Calculated properties

We ran r2SCAN on PtCrNbO₆ [P312] and found that its largest atomic moment is 2.36 μB, its magnetisation is 0.00 T and its lead of parallel spins over the best other order is -1 meV per magnetic atom. We ran HSE06 on Al₂Si₂O₇ [P2₁/c] and found that its net moment is 0.00 μB per atom.